First-principles data

the H3O⁺-promoted hydrolysis of the Si–N bond of the Si3N4 model cluster SiF3-NHSiH3 in water (no added explicit waters, c(etchant) = 1 mol dm⁻³, via an associative pathway) was studied in ωB97M-V/C-PCM//B3LYP-D4 (remark: this method missed its lab check; with so few waters the separated reactants lie too high, so the etchant seems too reactive), where its G(reactant complex) − G(separated reactants) at 25 °C equals -1.4 kJ mol⁻¹, its Gibbs energy of activation Δ‡G for TS1 measured from the isolated reactants (formation of the Si-O bond, 25 °C) equals 1.0 kJ mol⁻¹, its Gibbs free energy of the intermediate (adduct) relative to the separated reactants at 25 °C equals -31.4 kJ mol⁻¹, its free energy of the second transition state (Si–N bond breaking and hydrogen transfer) with respect to the isolated reactants at 25 °C equals 63.3 kJ mol⁻¹ and its free energy of the product complex with respect to the isolated reactants at 25 °C equals -103.0 kJ mol⁻¹.
the aqueous cleavage of the Y-O bond of Y(OH)F(H2O)-OY(OH)2(H2O) (a cluster model of Y2O3) by F⁻ (3 further explicit waters, etchant at 1 mol/L, a path on which the metal first binds the new group) was studied in PBE0-D3(BJ)/SMD//B3LYP-D4 (remark: this method missed its lab check; includes the metal's uptake of water; the metal may hold too few waters; forms with a further bridge, which can be much lower, were left out), where its G(reactant complex) − G(separated reactants) at 25 °C equals -45.1 kJ mol⁻¹ and its Gibbs energy of activation Δ‡G for TS1 measured from the isolated reactants (formation of the Y-F bond, 25 °C) equals -18.5 kJ mol⁻¹.